DFT results

Calculations on a neutral Se interstitial in Sr2Cu2ZrSe5 in C2/m (30-atom cell) with r2SCAN+SOC yield a calculated widest band gap in the vicinity of the Fermi level of 0.561 eV and a calculated E_LUMO − E_HOMO of 0.561 eV.
With r2SCAN0, we obtain for the V_Se⁰ defect (site 1 of 3) in Cd3 S1 Se3 Zn1 in Pm (32 atoms/cell) a calculated widest band gap in the vicinity of the Fermi level of 2.961 eV and a calculated E_LUMO − E_HOMO of 2.961 eV.
With HSE06, we obtain for Ba4SSe3 in R-3m a calculated widest band gap in the vicinity of the Fermi level of 2.865 eV and a calculated E_LUMO − E_HOMO of 2.865 eV.
Calculations on the V_F⁰ defect (site 2 of 3) in Cs1 F7 Sc2 in Cmmm (30 atoms/cell) with r2SCAN yield a calculated widest band gap in the vicinity of the Fermi level of 4.746 eV and a calculated E_LUMO − E_HOMO of 1.357 eV.
With WC, we obtain for the V_Cs⁰ defect (8-fold site) in Cs4 Se9 Sn3 Sr1 in R3 (34 atoms/cell) a calculated widest band gap in the vicinity of the Fermi level of 1.558 eV and a calculated E_LUMO − E_HOMO of 0.000 eV.
Calculations on a neutral Hg-on-Zn antisite (site 1 of 2) in MgHg2Zn2Te5 in Cm (30-atom cell) with r2SCAN yield a calculated widest band gap in the vicinity of the Fermi level of 0.576 eV and a calculated E_LUMO − E_HOMO of 0.576 eV.
With HSE06+D3(BJ), we obtain for Al4 Ga3 In1 Se8 in P3m1 a calculated widest band gap in the vicinity of the Fermi level of 1.481 eV and a calculated E_LUMO − E_HOMO of 1.481 eV.
Calculations on Al1 Cs1 H2 in Cmcm with PBEsol+D3(BJ) yield a calculated widest band gap in the vicinity of the Fermi level of 0.853 eV and a calculated E_LUMO − E_HOMO of 0.853 eV.
Calculations on the S_O defect (3-fold site) in Mg3 O8 Si2 Zn1 in R-3m (sublattice concentration 1/16) with HSE06 yield a calculated widest band gap in the vicinity of the Fermi level of 3.640 eV and a calculated E_LUMO − E_HOMO of 3.640 eV.
With DSH, we obtain for the C_N defect (site 1 of 3) in Al2 Ga3 In1 N6 in C2 (sublattice concentration 1/18) (remark: doubtful) a calculated widest band gap in the vicinity of the Fermi level of 2.042 eV.
Calculations on W substituting for Ta in Li2TaBiO6 in R3 (1 in 4) with r2SCAN yield a calculated widest band gap in the vicinity of the Fermi level of 1.629 eV and a calculated E_LUMO − E_HOMO of 0.000 eV.
Calculations on Ga6AlP4As3 in Imm2 with N12 yield a calculated widest band gap in the vicinity of the Fermi level of 1.400 eV and a calculated E_LUMO − E_HOMO of 1.400 eV.